Task: estimate the ωB97M-V/SMD//B3LYP-D4 with no outer waters result for the [SiF₅(OH)]²⁻ dianion in the aqueous phase (six-coordinate octahedral, total spin 0).
Answer: smallest WBI between Si and a bonded F atom 0.48, largest WBI among the Si–F bonds 0.49 and Wiberg bond index (WBI) between Si and the hydroxo ligand 0.58